CaCdZnSe3 (space group P3m1) was studied in GGA-PBEsol, where its volume equals 28 Å³ per atom.

PbTi2SnO6 (space group P4/mmm) (at 4.5 gigapascals) was studied in r²SCAN, where its hole mass (harmonic mean over directions) equals 0.416 m_e.